a-SiO2 with an OH site density of 4.1 sites/nm², tricarbonyl(2,3-dimethylbutadiene)ruthenium adsorbed on a full inhibitor layer of (dimethylamino)trimethylsilane (bound by SiMe3(NMe2) + H* → SiC3H9* + C2H7N; 2.8 per nm²), 1.45 nm² cell | transition-state theory on HSE06-D3(BJ)//r2SCAN+rVV10 (remark: not checked against measurements; one patch of a glass that a learned potential made; the slab has a lower form; with estimated vibrations) | log10 of the rate constant for non-dissociative desorption in s⁻¹ at 150 °C: 12.5
amorphous InGaZnO4 (cooled at 270 K/ps), In atom (bonded to 6 O at 2.05 to 2.54 Å), defect-free, quenched sample 4 | r2SCAN (remark: such values missed their lab check, which had only other elements; a learned potential made the glass) | ¹¹⁵In NMR quadrupolar coupling parameter C_Q: 131 MHz | asymmetry parameter η of the electric field gradient tensor: 0.63
Si(100)-(2×1) with two H atoms per dimer, one at each end, Al atom (in AlCl2; bonded to 2 Cl, and to Si of the surface) of the adsorbed product of the step Si-H* + AlCl3 → Si-AlCl2* + HCl, coverage 0.85 per nm² | r2SCAN+rVV10 (remark: the product may have lower forms) | aluminum–chlorine bond length: 2.09 Å | distance from adsorbate Al to the bonded surface Si atom: 2.41 Å | height along the surface normal, measured from the adsorbate-free slab's topmost heavy atom: 2.2 Å
the reaction BH2Cl* → BHCl* + H* on Ru(0001) | harmonic transition-state theory on r2SCAN+rVV10//rev-vdW-DF2 (remark: the same calculation in rev-vdW-DF2 missed its lab check on barriers) | log10 k_f(200 °C) in s⁻¹: 12.3 | log10 k_f(300 °C) in s⁻¹: 12.6 | log10 k_f(400 °C) in s⁻¹: 12.7 | lg(k_rev/s⁻¹) at 300 °C, site-normalised, unit coverages: 11.7 | reactive sticking coefficient at 300 °C (log10): 0.0